Calculated properties

clean (100) surface of MgO, surface Mg atom (bonded to 5 O, and to F of the adsorbate; level with the adsorbate-free surface's top heavy atom) beside intact adsorbed XeF2, adsorbed at a surface density of 0.71 × 10¹⁴ per cm² | r2SCAN on r2SCAN+rVV10 geometries (remark: at best metastable, as a reacted form is lower) | Bader charge of Mg (ground state): 1.69 e | Bader charge of Mg (with the core hole, counting its charge): 2.30 e
HfO2, oxygen recoil atom, baddeleyite-type monoclinic cell, a < b < c, β = 99°, recoil atom bonded to 4 Hf, 192-atom supercell at 0 K, PKA direction [1 0.58 -0.25], 31° off the direction to a bonded neighbour, impact parameter 1.0 Å to the O atom 2.8 Å ahead, single trajectory, PKA energy 35.7 eV | PBEsol on r2SCAN geometries (remark: not checked against measurements) | potential energy over the perfect crystal's (at the trajectory's highest frame): 24.57 eV
amorphous Ga-Zn oxide (Ga:Zn = 1:1), Zn atom (neighbours O at 1.92, 1.98, 2.05 and 2.17 Å; nearest metal Ga at 2.82 Å; 2.34 Å from the defect) at an O vacancy with one H 2.5 Å away (charge 0; as H on metal; the missing O was bonded to 1 Ga and 2 Zn; the metals nearest to the vacant site are Ga at 1.6 Å, Zn at 1.7 Å, Zn at 2.3 Å, Ga at 3.2 Å and Ga at 3.4 Å) | LAK on r2SCAN geometries (remark: not checked against measurements; a learned potential made the glass; the isotropic part lacks core polarization; this form is never the stable one in HSE06) | isotropic ⁶⁷Zn hyperfine coupling: -5.0 MHz | principal ⁶⁷Zn hyperfine value (smallest in size): -3.6 MHz | principal ⁶⁷Zn hyperfine value (middle in size): -5.7 MHz | principal ⁶⁷Zn hyperfine value (largest in size): -5.9 MHz
Hf0.25Zr0.75O2 (Pca2₁) doped with Si at 3.12% of the cation sublattice, no applied stress, Zr24Hf7SiO64 quasirandom supercell (one configuration), homogeneous reversal via polar-spacer layer interchange | DFT (LDA) (remark: not checked against measurements) | energy of the reversed state relative to the start, with the dopants left in place: 1.0 meV per formula unit | spontaneous polarization (half the charge switched along c): 51.5 μC/cm²
SnF4(001), reaction Sn* + 4 F* + 3 Hacnac(g) → Sn vacancy + SnF(acnac)3(g) + 3 HF(g) (acnac = 4-iminopent-2-en-2-olate) at a top Sn atom (originally bonded to 6 F), lateral cell area of 1.65 nm² | HSE06-D3(BJ)//r2SCAN+rVV10 (remark: r2SCAN+rVV10 missed its lab check on which materials etch) | overall reaction energy per atom removed: 3.83 eV
c-Si, nearest-neighbor As_Si–Si_i pair, μ_tot(q = +1) = 0 μB, μ_tot(q = 0) = 1 μB | HISS (remark: it has rearranged away from the named sites) | mass-weighted displacement ΔQ between the charge states (+1/0): 7.53 amu^½ Å | largest displacement of an atom between the charge states (+1/0): 0.69 Å
2H-AlN, Tc_Al, charge -1, spin 5/2, about C3v symmetry, nucleus: Al with 4 N at 1.85 to 1.90 Å, 3.07 Å from the atom with the most spin, mean of 3 alike | hybrid DFT (HSE06) (remark: the isotropic part lacks core polarization) | principal ²⁷Al hyperfine value (smallest in size): 1.61 MHz | principal ²⁷Al hyperfine value (middle in size): 2.25 MHz | principal ²⁷Al hyperfine value (largest in size): 3.27 MHz
tetragonal (P42/nmc) HfO2 with Y on 6.25% of the cation sites and P on 6.25% of the cation sites, stress-free, one quasi-random Hf28Y2P2O64 cell | HSE06 on r2SCAN+rVV10 geometries (remark: the same calculation in r2SCAN+rVV10 missed its lab check; the tetragonal cell is distorted, and is tetragonal only on average) | energy relative to the polar Pca21 phase: -87.2 meV per formula unit
near-interfacial O_i defect in the SiO2-on-4H-SiC(11-20) structure, host a-SiO2, depth from interface 1: 0.8 Å, bonded neighbors: 2 Si at q = +1, 2 Si at q = -2 | hybrid DFT (HSE06) (remark: one site in one model; the defect moves or rebonds away from this site; a charge may be bound only by the small cell; this method missed its lab check) | transition level above valence band of 4H-SiC (+1/0): 0.15 eV | transition level below conduction band of 4H-SiC (+1/0): 2.98 eV | transition level above valence band of amorphous SiO2 (+1/0): 2.46 eV | transition level below conduction band of amorphous SiO2 (+1/0): 5.01 eV
CuBr (bulk) [F-43m], etch reaction CuBr(s) + 2 NH3(g) → CuBr(NH3)2(g) | ωB97M-V//r2SCAN+rVV10 (remark: only r2SCAN+rVV10 has a lab check's verdict) | overall reaction energy per atom removed: 0.29 eV
alpha-quartz GeO2 [P3121], interstitial Be, in the lowest form on its migration path | DFT (r2SCAN) (remark: not checked against measurements) | lowest principal value of the elastic dipole (positive if it expands the crystal) (charge +2, Fermi level at the valence band top): -3.4 eV | middle principal value of the elastic dipole (positive if it expands the crystal) (charge +2, Fermi level at the valence band top): 1.0 eV | highest principal value of the elastic dipole (positive if it expands the crystal) (charge +2, Fermi level at the valence band top): 2.2 eV
(101) surface of α-cristobalite SiO2 with 4.9 Q³ silanols/nm², band of the bend of CH bonded to two C (the 4th highest in wavenumber of 8 such; 2 modes per cell) at the reacting site after the step O-H* + SiPh(OMe)3 → O-SiPh(OMe)2* + MeOH, lateral cell size 1.6 nm² | DFT (PBEsol) (remark: not checked against measurements; another conformer than in r2SCAN+rVV10; the product may have lower forms; rough, from few k-points) | infrared intensity (per cell, summed over both in-plane directions): 0.9 km/mol
a free-standing (100) film of 6 cation layers cut from antipolar orthorhombic (Pbca) ZrO2, indexed on a 10.1 × 5.3 × 5.1 Å cell, with 1 HF taken up on each face per 27 Å² cell | one-shot HSE06 on r2SCAN+rVV10 orbitals and geometries (remark: not checked against measurements; the bare film is only metastable) | energy change from the bare film (per HF taken up, negative if favorable): -2.167 eV
amorphous In-Ga-Zn-O (In:Ga:Zn = 3:1:1), In atom (bonded to 5 O at 2.06 to 2.22 Å), pristine, quenched model 7 | LAK on r2SCAN geometries (remark: such values missed their lab check, which had only other elements; a learned potential made the glass) | quadrupole coupling C_Q of ¹¹⁵In: 290 MHz
hydroxylated α-Al2O3(0001) surface with 15.3 bridging OH groups per nm², N atom (in a molecule with no bond to the surface; bonded to 2 C and Si; accepting an H bond from O) of intact adsorbed SiMe3(NMe2), adsorbed at a surface density of 0.73 × 10¹⁴ per cm² | PBEsol ΔSCF on r2SCAN+rVV10 geometries (remark: not checked against measurements) | core-level N 1s binding-energy shift (relative to N bonded to 2 C and Si in gaseous SiMe3(NMe2)): -0.53 eV
decomposition of surface-bound CH4 to surface-bound CH3 and H on Al-terminated Al3Ti(110) bearing a CH3 precoverage of 8.6 per nm², simulation cell of 1.4 nm² in the surface plane | harmonic transition-state theory on RPBE//rev-vdW-DF2 (remark: the surface itself rearranges; the layer rearranges into a lower form than its reference; an adsorbed state may be short-lived; the layer has a lower arrangement that the search missed; counts from the reactant's rearranged layer; the top may be too high, as its layer is in a higher form than the reactant's; the layer is metastable) | log10 of the forward rate constant in s⁻¹ (200 °C): -26.5 | log10 of the forward rate constant in s⁻¹ (300 °C): -20.2 | log10 of the forward rate constant in s⁻¹ (400 °C): -15.7
bare W(211) surface, recoil ejection of W from the surface, outward normal kick, outermost W site with 8 W-W bonds to the surface, 0.98 nm² surface cell at 0 K | r2SCAN molecular dynamics (remark: this method missed its lab check on differences between elements' cohesive energies; the free atom's calculated spin isn't the real one's) | threshold recoil energy: 10.3 eV | ratio of the threshold recoil energy to the frozen-atom removal energy: 1.07
Ga dangling bond (backed by two As and one O) with Si in place of the Ga near the interface of Al2O3 on cation-terminated In0.5Ga0.5As(001), in In0.5Ga0.5As, 0.3 Å from the lower cation-terminated In0.5Ga0.5As(001)/Al2O3 interface (no. 2) | DFT (r2SCAN) (remark: one site in one model; shallow levels aren't counted) | stable charge with the Fermi level at the VBM of In0.5Ga0.5As: 2 e | stable charge with the Fermi level at the CBM of In0.5Ga0.5As: 1 e
clean cubic TaN(100) in a distorted geometry, N atom (bonded to 2 C and Hf, and to Ta of the surface; N-C 1.47 Å, N-Hf 2.12 Å, N-surface Ta 2.35 Å) of intact adsorbed Hf(NMe2)4, adsorbed at a surface density of 0.65 × 10¹⁴ per cm² | PBEsol ΔSCF on r2SCAN+rVV10 geometries (remark: its lab check passed, but had no case like this; the thin slab distorts; the surface is metastable, as it has a lower form; the slab is probably too thin, so it may be 0.4 eV off; the hole is probably overscreened in this small cell) | core-level N 1s binding energy (from the Fermi level, calibrated to one measured line): 399.95 eV | core-level N 1s binding-energy shift (relative to the substrate's own line): 1.31 eV
loss of one H atom from adsorbed Rh(CH2CHCH2)3 to the Rh(111) surface, leaving Rh(CH2CHCH2)2(CH2CHCH)* and H*, at a hydrogen precoverage of 5.1 atoms per nm², simulation cell of 1.57 nm² in the surface plane | optB88-vdW//rev-vdW-DF2 (remark: the same calculation in rev-vdW-DF2 missed its lab check on clean surfaces' barriers; the barrier may be far too high, as the path may not begin at the reactant's lowest pose; the barrier may be too low, as DFT didn't follow the whole path; any barrier to entering the layer is left out) | energy of the transition state relative to the gas-phase reactant: -0.72 eV
reaction Ru(CH2CHCHCH2)(PhEt)* → Ru(cyclo[C(CHCH3)CHCHCHCHCH])(CH2CHCHCH2)* + H* on Ru(0001) precovered with 7.5 H per nm², 1.59 nm² cell, PhEt: ethylbenzene | optB88-vdW//rev-vdW-DF2 (remark: the same calculation in rev-vdW-DF2 missed its lab check on clean surfaces' barriers; a bond is so stretched that an adsorbate may be little more than its pieces) | activation barrier from the adsorbed reactant: 0.55 eV
gas-phase ScBr3···SiH(CH3)3 adduct formed prior to ligand exchange to ScHBr2 and SiBr(CH3)3, multiplicity = 1 | ωB97X-D3(BJ) | Sc-Br distance (bond that the reaction breaks): 2.44 Å | Sc-Br Mayer bond order (bond that the reaction breaks): 1.02 | Si-H distance (bond that the reaction breaks): 1.53 Å | Si-H Mayer bond order (bond that the reaction breaks): 0.63 | Sc-H distance (bond that the reaction forms): 1.98 Å | Sc-H Mayer bond order (bond that the reaction forms): 0.31
ordered In0.25Al0.75P [P-43m, no. 215], Co_Al, ordered alloy | DFT (r2SCAN) | unpaired electrons (charge +1): 1 | unpaired electrons (charge -1): 3 | local moment on the Co atom (charge +1, in its PAW sphere): 1.15 μB | local moment on the Co atom (charge -1, in its PAW sphere): 2.26 μB
diamond (C), nearest-neighbor Be_C–O_C pair, charge -1, spin 1/2, about Cs symmetry, nucleus: Be with 1 O at 1.62 Å and 3 C at 1.64 to 1.65 Å, part of the defect, 2.75 Å from the atom with the most spin | hybrid DFT (HSE06) | principal ⁹Be hyperfine value (smallest in size): 0.24 MHz | principal ⁹Be hyperfine value (middle in size): 0.49 MHz | principal ⁹Be hyperfine value (largest in size): -1.21 MHz